Q: What does r²SCAN give for a neutral Ni vacancy (site 3 of 3) in Ca4Ni3Bi8 (P-4m2) (30-atom cell)?
A: The DOS within ~0.4 eV of E_F is 0.585 states/eV per atom.

Task: estimate the GGA-PBEsol result for As substituting for Si in YSi2 (P6/mmm) (1 in 24).
Answer: DOS within ~0.4 eV of E_F 0.508 states/eV per atom

Q: What does optPBE-vdW give for the neutral titanium vacancy (V_{Ti}) (8-fold site) in Rh3Ti5 (P63/mcm) (periodic cell with 32 atoms)?
A: The DOS within ~0.4 eV of E_F is 1.231 states/eV per atom.

Q: What does r2SCAN+SOC give for A15 Nb3Te?
A: The DOS within ~0.4 eV of E_F is 0.512 states/eV per atom.

Task: estimate the GGA-PBEsol result for the neutral palladium vacancy (V_{Pd}) (site 1 of 5) in InPd14Zr (P4/mmm) (periodic cell with 32 atoms).
Answer: DOS within ~0.4 eV of E_F 1.061 states/eV per atom

Task: estimate the rVV10 result for Pb substituting for Te in hexagonal GaTe (P63/mmc) (1 in 16).
Answer: DOS within ~0.4 eV of E_F 0.186 states/eV per atom

Task: estimate the HSE result for BaNi3 (P63/mmc).
Answer: DOS within ~0.4 eV of E_F 0.519 states/eV per atom

Q: What does r2SCAN+SOC give for a neutral copper-on-silicon antisite (Cu_{Si}) in Cu2MgSrSi2 (P-3m1) (periodic cell with 24 atoms)?
A: The DOS within ~0.4 eV of E_F is 0.383 states/eV per atom.

Task: estimate the optB88-vdW result for an indium dopant on a zinc site (In_{Zn}) in Zn2AuBaSi (I4mm) (on 1 of 10 sublattice sites).
Answer: DOS within ~0.4 eV of E_F 0.376 states/eV per atom

Q: What does GGA-PBEsol give for Rh3Zn (R-3m)?
A: The DOS within ~0.4 eV of E_F is 1.173 states/eV per atom.

Q: What does rev-vdW-DF2 give for a lead dopant on a platinum site (Pb_{Pt}) in Pt2Si3 (P63/mmc) (on 1 of 12 sublattice sites)?
A: The DOS within ~0.4 eV of E_F is 0.299 states/eV per atom.

Q: What does GGA-PBEsol give for the neutral lanthanum vacancy (V_{La}) in Rh4ZrLa2Sb3 (P-4m2) (periodic cell with 30 atoms)?
A: The DOS within ~0.4 eV of E_F is 0.712 states/eV per atom.